Computed values

a single Re adatom on θ-TaN(0001), with a full layer of NH in the places of the next N (unreacted with the surface) was studied in DFT (PBEsol) (remark: the same calculation in r2SCAN+rVV10 missed its lab check; rests on an intact structure that is metastable against reacting with the surface; an idealized termination), where its single-atom adsorption strength relative to the gas-phase atom (higher = more strongly bound) equals 4.07 eV.
Within r2SCAN meta-GGA, an interstitial vanadium atom in CuAu-I ordered In$_{0.5}$Ga$_{0.5}$As (atomically ordered alloy, minimum-energy site along the migration pathway) (remark: not checked against measurements) is found to have a relaxation volume for q = +2, E$_{F}$ at the VBM of 12.4 Å3 and a V$_{rel}$ (q = +2, E$_{F}$ = CBM) of 43.2 Å3.
Within optB86b-vdW on r2SCAN geometries, vacancy-assisted Ir migration in hexagonal niobium(III) nitride (P$\bar{6}$m2, no. 187) (substituting for N, as a complex with a vacant N site) (remark: not checked against measurements) is found to have a binding energy of the solute–vacancy pair (positive values mean binding) of 1.05 eV.
Within LAK on r2SCAN geometries, an O atom (bonded to 2 Ga and 1 Zn; 3.81 Å from the defect) at interstitial H (charge -1; as a hydroxyl; nearest metals Ga at 2.4 Å, Zn at 2.5 Å, Zn at 2.7 Å, Ga at 3.2 Å and Ga at 3.2 Å) in non-crystalline Ga-Zn oxide of metal composition Ga:Zn = 2:1 (remark: such values missed their lab check; a learned potential made the glass; metals trap two of the electrons) is found to have a C_Q (e²qQ/h) of ¹⁷O of 4.66 MHz.
the gas-phase dissociative ionization e⁻ + La(vinyl)3 → La(vinyl)2⁺ + C2H3 + 2 e⁻ was studied in PBE0-D3(BJ)//ωB97X-D3(BJ) (remark: not checked against measurements), where its thermochemical onset at 0 K equals 7.99 eV.
Within r2SCAN meta-GGA, diamond:B (Fd-3m host, 0.781% B occupancy of the C sites, 1.4×10²¹ dopants per cm³) (periodic dopants in charge state q = 0, undoped lattice parameters from r2SCAN, w/o SOC) (remark: the same calculation in HSE06 missed its lab check) is found to have a computed E$_{g}$(charged) − E$_{g}$(neutral) for the undoped host with as many holes in jellium of 0.013 eV, an optical mass m$_{opt}$ with the acceptors replaced by host atoms and jellium at the same hole count of 0.496 m_e and an unscreened plasma energy of the undoped host at the same hole concentration with a jellium background of 1.96 eV.
A Ba-on-Hf substitution neighboring a W-on-Hf substitution (Ba$_\text{Hf}$–W$_\text{Hf}$) in monoclinic hafnium(IV) oxide (P2$_{1}$/c, no. 14) (charge +1, spin 1/2, about C1 symmetry, nucleus: O with 3 Hf at 2.01 to 2.88 Å, 1 O at 2.03 Å and 1 Ba at 2.45 Å, 2.03 Å from the atom with the most spin) was studied in r2SCAN on HSE06 geometries (remark: a lower, rearranged state exists; in a test radical the isotropic part was over 25% off the all-electron value), where its ¹⁷O isotropic hyperfine coupling constant equals -84.2 MHz and its electron–nuclear dipolar coupling constant T for ¹⁷O (A∥ = A$_{iso}$ + 2T) equals -68.8 MHz.
S on C's site next to a vacancy of Si in 4H-SiC (P63mc) (4H polytype, charge -1, spin 1/2, on the hexagonal site of C and the quasi-cubic site of Si, about C1 symmetry, nucleus: Si with 4 C at 1.85 to 1.89 Å, 1.85 Å from the atom with the most spin) was studied in r2SCAN on HSE06 geometries, where its N↑ − N↓ in the atom's Voronoi cell equals 0.012 electrons.
Within r2SCAN+rVV10, AlN (wurtzite, overall cation-site occupancy: Mg 25%, Hf 25%, adjacent basal planes filled with dopants in turn) (no applied stress, Al$_{24}$Mg$_{12}$Hf$_{12}$N$_{48}$ supercell, polarization reversed uniformly by way of the layered hexagonal phase) is found to have a mean anion–cation relative displacement of 1.243 Å and an effective charge per anion over the polarisation reversal path of -2.88 e.
Within rev-vdW-DF2, SiHI$_{2}$* → SiI$_{2}$* + H* on the Sc/Si-terminated ScSi(010) surface (lattice constants c < a < b) (remark: this method missed its lab check; only an estimate, as no saddle converged; a reactant or product has no intact minimum; further bonds break past the saddle) is found to have an activation barrier relative to the adsorbed reactant of 0.32 eV.
The band of the Mo-N stretch of N bonded to two C and Mo (mixed with the skeletal bend at Mo bonded to three N and Si; symmetric N-C stretch of CH3 bonded to N; one mode per cell) at the reacting site after the step Si-H* + Mo(NtBu)2(NMe2)2 → Si-Mo(NtBu)2(NMe2)* + HNMe2 on dimerized Si(100) slab (2×1 reconstruction, one terminal H per dimer atom) (1.2 nm² per periodic cell) was studied in DFT (PBEsol) (remark: the product may have lower forms), where its average bond length for the stretching mode equals 1.945 Å.
the antipolar Pbca phase of ZrO$_{2}$ (in-plane cell vectors of the polar phase's (011) plane scaled by 0% biaxial strain, own orientation of lowest energy) was studied in HSE06 on r2SCAN+rVV10 geometries (remark: not checked against measurements), where its E$_{HOMO}$ − E$_{HOMO}$(polar Pca2_1 film), anion-aligned equals -0.13 eV and its conduction-band offset relative to the polar Pca21 film (anion-aligned) equals -0.16 eV.